According to PET-OMat-S (machine-learned potential), Mn2CrCo6Ge3 (C2/m, No. 12) has a transverse acoustic velocity vT in polycrystalline form of 3.183 km/s and a Debye temperature from elastic wave velocities of 463.0 K.
According to PET-OMAD-S (machine-learned potential), Ga3AlPN2As (Pm) has a transverse acoustic velocity vT in polycrystalline form of 3.592 km/s and a Debye temperature from elastic wave velocities of 475.7 K.
According to MACE-MPA-0 (machine-learned potential), Sc8SeS5 (Immm, No. 71) has a transverse acoustic velocity vT in polycrystalline form of 3.536 km/s and a Debye temperature from elastic wave velocities of 435.2 K.
At the MACE-MPA-0 (machine-learned potential) level, Hf3ZrAu4In2 (Amm2, No. 38) shows a transverse acoustic velocity vT in polycrystalline form of 1.738 km/s and a Debye temperature from elastic wave velocities of 213.0 K.
According to PET-OMat-S (machine-learned potential), La2LuNiAl3Ge2 (Amm2, No. 38) has a transverse acoustic velocity vT in polycrystalline form of 2.382 km/s and a Debye temperature from elastic wave velocities of 286.6 K.
At the PET-OMAD-S (machine-learned potential) level, Ta4NbMo (Amm2) shows a transverse acoustic velocity vT in polycrystalline form of 1.484 km/s and a Debye temperature from elastic wave velocities of 194.2 K.
According to DFT-PBEsol, Cs2ThH2S4 (P-1, No. 2) has a transverse acoustic velocity vT in polycrystalline form of 1.550 km/s and a Debye temperature from elastic wave velocities of 170.6 K.
At the PET-OMAD-S (machine-learned potential) level, Ca8Pd6CuAg (Fmm2, No. 42) shows a transverse acoustic velocity vT in polycrystalline form of 1.972 km/s and a Debye temperature from elastic wave velocities of 231.3 K.